| formula | symmetry | system | functional | result |
|---|---|---|---|---|
| Mo27N | I4/mmm | no spin | r²SCAN | calculated band gap 0.00 eV |
| Sc3O4Br | Cmcm | - | r²SCAN | bulk modulus 138 GPa |